DFT results

When Ta3Cr5 (space group P4/mmm) is calculated with DFT (r2SCAN), the cell volume per atom is 13.9 Å3/atom.